Computed values

r²SCAN+rVV10 gives a (10-1)-oriented surface of Pb2Te3 (space group C2/c, no. 15) a surface formation energy of 0.3 J/m².
r²SCAN+rVV10 predicts that InSb-IV (space group Cmcm) has a formation energy of -0.1 eV atom⁻¹. In the lab, InSb (zincblende, F-43m) shows a formation enthalpy of -30.5 kJ/mol (300 K).
hybrid DFT (HSE06) predicts that Ho2CF2 (space group P-3m1, no. 164) (remark: 4f levels left out) has a computed direct band gap of 2.12 eV and a computed SOC-corrected band gap of 1.92 eV.
DFT-PBEsol gives CeB4 (space group P4/mbm, no. 127) a D_calc of 5.93 g/cm^3, an energy relative to competing phases of -125 meV atom⁻¹ and an electronic density of states at the Fermi level N(EF) of 0.62 per eV per atom. When it is measured, the density is 5.74 g/cm³ (theoretical density).
DFT (r2SCAN) gives Ba4Mo3O10 (space group P2_1, no. 4) a largest atomic magnetic moment of 1.17 μB, a magnetic polarization J of 0.00 T and a ferromagnetic stabilization energy relative to the lowest competing magnetic order of -22 meV per magnetic atom.
r²SCAN+rVV10 predicts that Ba3Te2Cl (space group I4/mmm, no. 139) has a formation energy of -2.1 eV atom⁻¹.
DFT (r2SCAN) predicts that a (011)-oriented surface of Ni2CrSe4 (space group Imma, no. 74) has a surface formation energy of 0.5 J/m².
BEEF-vdW, on RPBE's structures predicts that a (101)-oriented surface of SrMgGe (space group Pnma, no. 62) has an energy of adsorption Ead of hydrogen at the BEEF-vdW level of -0.69 eV, an E_ads of CO (BEEF-vdW) of -0.75 eV and a ΔΔE_ads(H − CO) from DFT with BEEF-vdW of 0.07 eV.
DFT (r2SCAN) gives Mg5Ir3O12 (space group P-62m, no. 189) a D_calc of 7.13 g/cm^3, an energy relative to competing phases of 151 meV atom⁻¹, a cohesive energy of the solid of 4.99 eV atom⁻¹ and an electronic density of states at the Fermi level N(EF) of 0.17 per eV per atom.
DFT (r2SCAN) gives CaPt3Cu2 (space group P6/mmm, no. 191) a formation energy of -0.6 eV atom⁻¹.
DFT (r2SCAN) gives V3N2 (space group R-3c, no. 167) a shear modulus G of 137 GPa and a Young's modulus of 356 GPa.
r²SCANh predicts that Sr15SnGe16O48 (space group I4mm, no. 107) has a computed band gap Eg of 1.3 eV.
DFT (r2SCAN) gives EuCd (space group Pm-3m) a bulk modulus B of 34 GPa.
DFT (r2SCAN) predicts that SrCu2GeSe4 (space group Ama2, no. 40) has a formation energy of -0.8 eV atom⁻¹.
r²SCAN+rVV10 gives KSmS2 (space group R-3m, no. 166) a D_calc of 3.95 g/cm^3 and an energy relative to competing phases of -178 meV atom⁻¹.
G0W0@r²SCAN predicts that Sr3Ga3SbSi2O14 (space group P321, no. 150) (start: r²SCAN) has a min. Eg^dir (G0W0, r2SCAN start) of 6.61 eV and a difference between the direct and fundamental band gaps (G0W0 from r2SCAN) of 0.07 eV.
r²SCAN+rVV10 gives PbLa2Br2 (space group P-3m1, no. 164) a magnetization M of 0.0 μB per atom.
DFT (r2SCAN) gives ThAs2 (space group Pnma) a D_calc of 8.71 g/cm^3, an energy relative to competing phases of -14 meV atom⁻¹, a cohesive energy of the solid of 5.10 eV atom⁻¹ and an electronic density of states at the Fermi level N(EF) of 0.05 per eV per atom.
HSE06, as a correction to r²SCAN+rVV10 predicts that a (010)-oriented surface of As2S3 (space group P2_1/c, no. 14) has an ionisation energy calculated with HSE06 of 6.13 eV and a depth of the HSE06 conduction band edge below the vacuum level at the most stable surface of 3.62 eV.
DFT (r2SCAN) predicts that FeGa4 (space group Im-3m, no. 229) has a cell volume per atom of 17 Å³/atom.
DFT (r2SCAN) predicts that NbW5 (space group Cmmm) has a D_calc of 17.31 g/cm^3, an energy relative to competing phases of 9 meV atom⁻¹, a cohesive energy of the solid of 7.75 eV atom⁻¹ and an electronic density of states at the Fermi level N(EF) of 0.35 per eV per atom.
r²SCAN+rVV10 gives Ti5Bi (space group Cmmm) a D_calc of 6.76 g/cm^3, an energy relative to competing phases of 21 meV atom⁻¹, a cohesive energy of the solid of 4.64 eV atom⁻¹ and an electronic density of states at the Fermi level N(EF) of 0.84 per eV per atom.
DFT (r2SCAN) gives Co4Al5Si (space group C2/m, no. 12) a formation energy of -0.4 eV atom⁻¹.
DFT (r2SCAN) predicts that a (001)-oriented surface of Hf3CuGa3 (space group Cmcm, no. 63) has a workfunction of 4.3 eV.
DFT (r2SCAN) gives BaSiO3 (space group P-1, no. 2) a formation energy of -3.2 eV atom⁻¹. As measured, BaSiO3 (P212121) has a formation enthalpy of -1597 kJ/mol (298 K).
PBE0 predicts that Y15FeO16(O2)8 (space group Cm, no. 8) has a computed band gap Eg of 4.5 eV.
r²SCAN+rVV10 predicts that tetragonal LaC2 has a magnetization M of 0.0 μB per atom.
DFT (r2SCAN) gives HfGeS (space group P4/nmm, no. 129) a formation energy of -1.2 eV atom⁻¹.
a fit to the RPA's screening (on r²SCAN's bands) gives ordered Mg0.75Zn0.25Se (space group P-43m, no. 215) a range-separation parameter of 1.16 Å⁻¹.
DFT (r2SCAN) gives YBiRu2O7 (space group Imma, no. 74) a computed direct band gap of 0.26 eV.
r²SCAN, against HSE06's band edges gives a substitutional Pt impurity at the Ge site in ZnBeGe2N4 (space group I-4, no. 82) a donor ionization energy of 2.42 eV, an EA − EV of 2.62 eV and a deepest defect level measured from the nearest band edge of 1.40 eV.
r²SCAN+U predicts that Ba15Cu8CoO24 (space group P1, no. 1) has a shear modulus G of 37 GPa and a Young's modulus of 96 GPa.